Simulation summary

4H-SiC, V_Si–S_C complex, 4H polytype, charge +1, spin 3/2, on the hexagonal site of Si and the quasi-cubic site of C, about Cs symmetry, nucleus: S with 3 Si at 2.19 to 2.20 Å, part of the defect, 3.01 Å from the atom with the most spin by HSE06 hybrid DFT (remark: a state with opposed spins is lower; the ground state is unsure) -> e²Qq/h of ³³S 7.65 MHz, quadrupolar asymmetry parameter ηQ 0.02, spin density integrated over the atom's Voronoi cell 0.098 electrons, net s-electron spin within the atom's projector augmented-wave sphere 0.016 electrons, p-orbital spin population in the atom's PAW sphere 0.046 electrons, d-orbital spin population in the atom's PAW sphere 0.007 electrons